Computed values

Task: estimate the VASP (PBEsol) result for 10^18.05 cm⁻³ Ga-doped 4H-SiC from growth at 1400 °C and anion share 1 (remark: in holes, at the solubility limit).
Answer: log10 of the maximum achievable doping in cm⁻³ 17.89

Task: estimate the r²SCAN+rVV10 result for rhombohedral RbTa2AsS2 (#166) (no spin).
Answer: calculated band gap 0.00 eV